Calculated properties

PBEsol gives Al4CO4 [Cmc21] (+1% biaxial strain in (001), no Poisson relaxation) (remark: without LO-TO splitting) a top optical phonon of 872 cm-1. PET-OMAD-S (machine-learned potential) gives ordered Al0.75In0.25Te [Pm-3m] a shear modulus (Hill average) of 26.01 GPa, a Young's modulus (Hill average) of 67.20 GPa, a highest zone-centre vibration of the computed cell of 157.9 cm⁻¹, an energy of mixing from InTe and AlTe in the Fm-3m structure of 29.70 meV/atom, a Poisson's ratio (Hill average) of 0.292 and a longitudinal speed of sound in a polycrystal of 3.923 km/s. PET-OMAD-S+D3(BJ) (machine-learned potential) predicts that HgAlSbTe [R3m] has a bulk modulus of 50 GPa. r2SCAN gives GaAlPSb [Pmc21] a calculated band gap of 0.59 eV.